Simulation summary

Si on N's site in wurtzite AlN [P63mc] (charge +2, spin 3/2, about C3v symmetry, nucleus: Al with 4 N at 1.85 to 1.94 Å and 1 Al at 2.61 Å, 4.6 Å from the atom with the most spin, mean of 3 alike) was studied in DD-PBE0 on HSE06 geometries (remark: the sign means little, as η is near 1), where its ²⁷Al nuclear quadrupole coupling constant (NQCC) equals -8.08 MHz.
Within PBEsol on HSE06 geometries, interstitial O in α-Al2O3 [R-3c] (charge +2, spin 1, about C1 symmetry, nucleus: Al with 6 O at 1.77 to 1.94 Å, 1.87 Å from the atom with the most spin) (remark: a lower, rearranged state exists; the ground state is unsure; the sign means little, as η is near 1) is found to have a ²⁷Al nuclear quadrupole coupling constant (NQCC) of 4.90 MHz.